Task: estimate the r²SCAN, for the best-conducting or the mean polarisation result for ThBeSiC2 (P3m1) (wavelength: 633, thickness: 10).
Answer: lowest plasmon energy (best-conducting or mean polarization) 18.07 eV